Simulation summary

Ti3Mo3Ge2Si (P-62m, #189) by DFT (PBEsol) → bulk modulus 188 GPa
SrCaGe (P4/nmm), Y substituting for Ca, 1 in 8 by hybrid DFT (HSE06) → theoretical gap between filled and empty levels 0.000 eV
TiI2O7 (Cmc2_1, #36), neutral O vacancy (site 4 of 4), 40-atom cell by DFT (r2SCAN) → mean outward shift of the defect site's first shell of neighbours 0.235 Å, largest shift of a host atom 0.715 Å
Cs3K2AuAs2 (cesium potassium gold arsenide), (11-20) film, about 9 Å thick (on the ordered crystal's own axes) by HISS+SOC → ionization potential 2.43 eV